Calculated properties

Formula & Symmetry & Functional & Theoretical band gap Eg [eV] \\
\hline
ordered InSe0.5S0.5 & R3m & PBE & 0.50 \\